isolated slab with 6 metal-atom layers built from bulk ferroelectric Pca21 ZrO2 in the (001) orientation, polar axis [001], 2 × (O → NH) per side per 27 Å², surfaces named by the polarization before relaxation by one-shot HSE06 on r2SCAN+rVV10 orbitals and geometries (remark: not checked against measurements; the film left that phase as it relaxed, and what it became depends on the search; sensitive to the arrangement of H; the k-mesh can miss a band edge) → ionization potential of the positively poled surface 6.12 eV, ionization energy of the negative polar surface 6.12 eV, depth of the conduction band minimum below the vacuum level of the positive polar face 1.76 eV, depth of the conduction band minimum below the vacuum level of the negative polar face 1.76 eV, theoretical VBM–CBM gap (counting any surface states) 4.36 eV
isolated slab with 8 metal-atom layers built from bulk ferroelectric Pca21 Hf0.5Zr0.5O2 in the (101) orientation, polar axis along c, alternating Hf and Zr planes, 1 H2O adsorbed per 37 Å² surface cell on each side by one-shot HSE06 on r2SCAN+rVV10 orbitals and geometries (remark: not checked against measurements; it may have no barrier to the lower form; sensitive to the arrangement of H; only metastable; the k-mesh can miss a band edge) → ionization potential of the positively poled surface 6.02 eV, ionization energy of the negative polar surface 7.92 eV, depth of the conduction band minimum below the vacuum level of the positive polar face 1.41 eV, depth of the conduction band minimum below the vacuum level of the negative polar face 3.31 eV, theoretical VBM–CBM gap (counting any surface states) 4.60 eV
M-phase (P21/c) HfO2 (110) film with 8 layers of metal ions and vacuum on both sides, ε∥ = +1.5% (biaxial), no surface passivation by one-shot HSE06 on r2SCAN+rVV10 orbitals and geometries (remark: this method missed its lab check; the k-mesh can miss a band edge) → depth of the bulk valence band maximum below the average of the two surface vacuum levels 6.87 eV